DFT results

Experimentally, HfO2 (phase not stated) has a band gap of 5.8 eV. Calculations on HfO2 (P42/nmc) with GW (G0W0@PBE) yield a computed band gap of 6.15 eV.